r²SCAN ΔSCF predicts that a N-on-Al antisite defect in wurtzite aluminum nitride in P63mc (charge +2, atom: Al with 4 N at 1.85 to 2.05 Å, 3.1 Å from the defect) (remark: such values missed their lab check, which had only other elements) has a core-level Al 2p binding-energy shift (relative to the perfect crystal) of 1.23 eV, an initial-state part of the Al 2p shift (relative to the perfect crystal) of 1.25 eV and a final-state (screening) part of the Al 2p shift (relative to the perfect crystal) of -0.02 eV. HSE06 ΔSCF on r²SCAN geometries predicts that an Al atom occupying a Ga lattice site paired with an O vacancy defect in InGaZnO4 (IGZO) in P2/m (Ga and Zn ordered in rows, charge 0, on the O site with 2 Ga at 1.88 to 2.15 Å and 2 Zn at 1.97 Å, atom: Al with 4 O at 1.76 to 1.78 Å, part of the defect) (remark: such values missed their lab check, which had only other elements) has a core-level Al 2p binding-energy shift (relative to Al on Ga's site at charge 0) of -0.18 eV. HSE06 ΔSCF predicts that an Al atom (bonded to 4 O at 1.81 to 1.95 Å and 1 N at 1.94 Å; 1.0 Å into the amorphous Al2O3 from the interface at the N face (000-1) of GaN) in a stack of Al2O3 on GaN(0001) (remark: atoms' shifts narrowly missed their lab check; one small model of the interface; the glass has partly ordered; the frozen core made Al's shifts 12% off in test molecules) has a core-level Al 2p binding-energy shift (relative to the mean line inside the amorphous Al2O3) of 0.01 eV. r²SCAN ΔSCF on HSE06 geometries gives an Al atom (bonded to 3 O at 1.77 to 2.01 Å; 1.6 Å from the defect's centre; 3.7 Å into the amorphous Al2O3 from the interface) at an O vacancy (charge 0; 5.1 Å into the amorphous Al2O3 from the interface) in a stack of a-Al2O3-coated a-InGaZnO4 (remark: atoms' shifts narrowly missed their lab check; one small model of the interface; the frozen core made Al's shifts 12% off in test molecules) a core-level Al 2p binding-energy shift (relative to the same atom without the defect) of -1.00 eV. HSE06 ΔSCF predicts that an Al atom (bonded to 4 O at 1.81 to 2.27 Å, 2 C at 2.12 to 2.33 Å and 1 Si at 2.49 Å; 2.3 Å from the defect's centre; 0.8 Å into the amorphous Al2O3 from the interface at the C face (000-1) of 4H-SiC) at a C dangling bond (backed by three Si) (charge -1; 0.9 Å into the 4H-SiC from the interface at the C face (000-1) of 4H-SiC) in a stack of Al2O3/4H-SiC(0001) interface (remark: atoms' shifts narrowly missed their lab check; one small model of the interface; the frozen core made Al's shifts 12% off in test molecules) has a core-level Al 2p binding-energy shift (relative to the same atom without the defect) of -0.85 eV. HSE06 ΔSCF on r²SCAN geometries predicts that Rh at an interstitial site in alpha-aluminum oxide (charge +3, atom: Al with 6 O at 1.86 to 1.91 Å, 1 Rh at 2.25 Å and 1 Al at 2.30 Å, part of the defect) (remark: such values missed their lab check, which had only other elements) has a core-level Al 2p binding-energy shift (relative to the perfect crystal) of 1.58 eV. PBEsol ΔSCF on HSE06 geometries gives an Al atom (bonded to 3 O at 1.78 to 1.88 Å and 1 N at 1.89 Å; 3.5 Å from the defect's centre; 0.9 Å into the amorphous Al2O3 from the interface at the N face (000-1) of Al0.25Ga0.75N) at an O vacancy (charge +2; 2.9 Å into the amorphous Al2O3 from the interface at the N face (000-1) of Al0.25Ga0.75N) in a stack of Al0.25Ga0.75N(0001) with an overlayer of Al2O3 (remark: atoms' shifts narrowly missed their lab check; one small model of the interface; the glass has partly ordered; includes a wider rearrangement of the stack; atoms move off their sites; the frozen core made Al's shifts 12% off in test molecules; includes this model's interface dipole) a core-level Al 2p binding-energy shift (relative to the mean line inside the Al0.25Ga0.75N without the defect) of 2.33 eV, an initial-state part of the Al 2p shift (relative to the mean line inside the Al0.25Ga0.75N without the defect) of 1.90 eV and a final-state (screening) part of the Al 2p shift (relative to the mean line inside the Al0.25Ga0.75N without the defect) of 0.43 eV. HSE06 ΔSCF on r²SCAN geometries predicts that an Al atom occupying a Ga lattice site paired with a Ga vacancy defect in beta-gallium(III) oxide (charge -3, on the Ga site with 4 O at 1.84 to 1.87 Å, atom: Al with 6 O at 1.87 to 1.95 Å, part of the defect) (remark: such values missed their lab check, which had only other elements) has a core-level Al 2p binding-energy shift (relative to Al on Ga's site at charge 0) of -1.96 eV. LAK ΔSCF on r²SCAN geometries gives an Al atom (bonded to 3 O at 1.74 to 1.86 Å and 3 Ru at 2.60 to 2.73 Å; 2.1 Å into the amorphous Al2O3 from the electrode's outer plane) in a stack of Ru/a-Al2O3/Ru junction with (0001)-oriented electrodes (remark: atoms' shifts narrowly missed their lab check; one small model of the interface; the stack has a lower, rebuilt form; the shift's zero is unsure by a few tenths of an eV; the frozen core made Al's shifts 12% off in test molecules) a core-level Al 2p binding-energy shift (relative to the mean line 3 to 5.5 Å from the metal in the amorphous Al2O3) of -1.53 eV. PBEsol ΔSCF on HSE06 geometries gives an Al atom (bonded to 4 O at 1.77 to 2.04 Å and 1 N at 2.00 Å; bonded to the added N; 0.3 Å into the amorphous In3GaZn2O8 from the interface) at an O vacancy with added NH (charge 0; 1.1 Å into the amorphous In3GaZn2O8 from the interface) in a stack of a-Al2O3-coated a-In3GaZn2O8 (remark: atoms' shifts narrowly missed their lab check; one small model of the interface; the frozen core made Al's shifts 12% off in test molecules) a core-level Al 2p binding-energy shift (relative to the same atom without the defect) of -0.18 eV, an initial-state part of the Al 2p shift (relative to the same atom without the defect) of -0.11 eV and a final-state (screening) part of the Al 2p shift (relative to the same atom without the defect) of -0.07 eV. r²SCAN ΔSCF on HSE06 geometries predicts that an Al atom (bonded to 6 O at 1.86 to 2.06 Å; 5.2 Å into the amorphous Al2O3 from the interface) in a stack of Al2O3-covered, gallium-terminated GaSb(001) (remark: atoms' shifts narrowly missed their lab check; one small model of the interface; the frozen core made Al's shifts 12% off in test molecules) has a core-level Al 2p binding-energy shift (relative to the mean line inside the amorphous Al2O3) of -0.37 eV. PBEsol ΔSCF on r²SCAN geometries predicts that an Al atom occupying a Hf lattice site paired with an O vacancy defect in monoclinic hafnia in P21/c (charge -1, on the O site with 4 Hf at 2.14 to 2.25 Å, atom: Al with 5 O at 1.85 to 2.05 Å, part of the defect) (remark: such values missed their lab check, which had only other elements) has a core-level Al 2p binding-energy shift (relative to Al on Hf's site at charge -1) of -0.29 eV. r²SCAN ΔSCF on HSE06 geometries predicts that an Al atom (bonded to 5 O at 1.80 to 2.03 Å; 1.0 Å into the amorphous Al2O3 from the interface) in a stack of amorphous Al2O3 on the (11-20) surface of ZnO (remark: atoms' shifts narrowly missed their lab check; one small model of the interface; the frozen core made Al's shifts 12% off in test molecules) has a core-level Al 2p binding-energy shift (relative to the mean line inside the amorphous Al2O3) of -0.29 eV. HSE06 ΔSCF on HSE06+D3(BJ) geometries predicts that an Al atom (bonded to 4 O at 1.71 to 1.93 Å; 2.0 Å into the amorphous Al2O3 from the interface) in a stack of amorphous Al2O3 on SnO(001) (remark: atoms' shifts narrowly missed their lab check; one small model of the interface; the frozen core made Al's shifts 12% off in test molecules) has a core-level Al 2p binding-energy shift (relative to the mean line inside the amorphous Al2O3) of -0.71 eV. PBEsol ΔSCF on HSE06 geometries gives an Al atom (bonded to 4 O at 1.74 to 1.82 Å; 4.7 Å from the defect's centre; 1.9 Å into the amorphous Al2O3 from the interface) at interstitial H (charge +1; 1.9 Å into the amorphous SiO2 from the interface) in a stack of a-Al2O3-coated a-SiO2 (remark: atoms' shifts narrowly missed their lab check; one small model of the interface; the frozen core made Al's shifts 12% off in test molecules) a core-level Al 2p binding-energy shift (relative to the mean line inside the amorphous Al2O3 without the defect) of 0.68 eV, an initial-state part of the Al 2p shift (relative to the mean line inside the amorphous Al2O3 without the defect) of 0.56 eV and a final-state (screening) part of the Al 2p shift (relative to the mean line inside the amorphous Al2O3 without the defect) of 0.12 eV. HSE06 ΔSCF gives an Al atom (bonded to 4 O at 1.75 to 1.79 Å; 3.4 Å into the amorphous Al2O3 from the interface) in a stack of o-Hf0.5Zr0.5O2(100) on a-Al2O3 (remark: atoms' shifts narrowly missed their lab check; one small model of the interface; the alloy is an ordered stand-in; the frozen core made Al's shifts 12% off in test molecules) a core-level Al 2p binding-energy shift (relative to the mean line inside the amorphous Al2O3) of 0.29 eV. r²SCAN ΔSCF gives an Al atom occupying a Zn lattice site paired with a Na atom occupying a Zn lattice site in wurtzite zinc oxide in P63mc (charge 0, atom: Al with 4 O at 1.75 to 1.80 Å, part of the defect) (remark: such values missed their lab check, which had only other elements) a core-level Al 2p binding-energy shift (relative to Al on Zn's site at charge +1) of -0.55 eV, an initial-state part of the Al 2p shift (relative to Al on Zn's site at charge +1) of -0.57 eV and a final-state (screening) part of the Al 2p shift (relative to Al on Zn's site at charge +1) of 0.02 eV. r²SCAN ΔSCF predicts that a substitutional Al atom paired with a substitutional Sb atom in diamond cubic silicon in Fd-3m (charge 0, atom: Al with 3 Si at 2.40 Å and 1 Sb at 2.61 Å, part of the defect) (remark: such values missed their lab check, which had only other elements; one k-point can split like atoms by about 0.3 eV) has a core-level Al 2p binding-energy shift (relative to Al on Si's site at charge -1) of 0.65 eV, an initial-state part of the Al 2p shift (relative to Al on Si's site at charge -1) of 0.64 eV and a final-state (screening) part of the Al 2p shift (relative to Al on Si's site at charge -1) of 0.01 eV. r²SCAN ΔSCF on HSE06 geometries gives an Al atom (bonded to 5 O at 1.81 to 1.96 Å; 6.6 Å into the amorphous Al2O3 from the interface) in a stack of Al2O3 on Ga-terminated GaAs(001) (remark: atoms' shifts narrowly missed their lab check; one small model of the interface; the frozen core made Al's shifts 12% off in test molecules) a core-level Al 2p binding-energy shift (relative to the mean line inside the amorphous Al2O3) of 0.39 eV. PBEsol ΔSCF on r²SCAN geometries predicts that an Al atom (bonded to 4 O at 1.75 to 1.81 Å; 5.4 Å into the amorphous Al2O3 from the electrode's outer plane) in a stack of Pt/a-Al2O3/Pt junction with (111)-oriented electrodes (remark: atoms' shifts narrowly missed their lab check; one small model of the interface; the shift's zero is unsure by a few tenths of an eV; the frozen core made Al's shifts 12% off in test molecules) has a core-level Al 2p binding-energy shift (relative to the mean line 3 to 5.5 Å from the metal in the amorphous Al2O3) of 0.46 eV, an initial-state part of the Al 2p shift (relative to the mean line 3 to 5.5 Å from the metal in the amorphous Al2O3) of 0.12 eV and a final-state (screening) part of the Al 2p shift (relative to the mean line 3 to 5.5 Å from the metal in the amorphous Al2O3) of 0.34 eV. PBEsol ΔSCF on r²SCAN geometries gives a C atom occupying an As lattice site in zincblende aluminum arsenide (charge -1, atom: Al with 1 C at 2.01 Å and 3 As at 2.53 Å, 2.0 Å from the defect) (remark: such values missed their lab check, which had only other elements) a core-level Al 2p binding-energy shift (relative to the perfect crystal) of -0.26 eV. LAK ΔSCF on r²SCAN geometries predicts that an Al atom (bonded to 4 O at 1.73 to 1.79 Å; 5.0 Å into the amorphous Al2O3 from the electrode's outer plane) in a stack of TiN(001)/a-Al2O3/TiN(001) stack with 5.2 extra O atoms per nm² (remark: atoms' shifts narrowly missed their lab check; one small model of the interface; the stack has a lower, rebuilt form; the shift's zero is unsure by a few tenths of an eV; the frozen core made Al's shifts 12% off in test molecules) has a core-level Al 2p binding-energy shift (relative to the mean line 3 to 5.5 Å from the metal in the amorphous Al2O3) of 0.62 eV. PBEsol ΔSCF on HSE06 geometries gives an Al atom (bonded to 4 N at 1.90 to 1.91 Å; 3.4 Å from the defect's centre; 1.0 Å into the Al0.25Ga0.75N from the interface at the N face (000-1) of GaN) at interstitial H (charge +1; 0.2 Å into the GaN from the interface at the N face (000-1) of GaN) in a stack of coherently strained Al0.25Ga0.75N on GaN(0001) (remark: atoms' shifts narrowly missed their lab check; one small model of the interface; the alloy is an ordered stand-in; the frozen core made Al's shifts 12% off in test molecules) a core-level Al 2p binding-energy shift (relative to the same atom without the defect) of 0.35 eV, an initial-state part of the Al 2p shift (relative to the same atom without the defect) of 0.35 eV and a final-state (screening) part of the Al 2p shift (relative to the same atom without the defect) of 0.00 eV. PBEsol ΔSCF on HSE06 geometries predicts that an Al atom (bonded to 4 O at 1.82 to 2.01 Å and 1 As at 2.50 Å; 1.3 Å into the amorphous Al2O3 from the interface) in a stack of Al2O3-covered, arsenic-terminated In0.5Ga0.5As(001) (remark: atoms' shifts narrowly missed their lab check; one small model of the interface; the alloy is an ordered stand-in; the frozen core made Al's shifts 12% off in test molecules) has a core-level Al 2p binding-energy shift (relative to the mean line inside the amorphous Al2O3) of -0.65 eV, an initial-state part of the Al 2p shift (relative to the mean line inside the amorphous Al2O3) of 0.24 eV and a final-state (screening) part of the Al 2p shift (relative to the mean line inside the amorphous Al2O3) of -0.89 eV.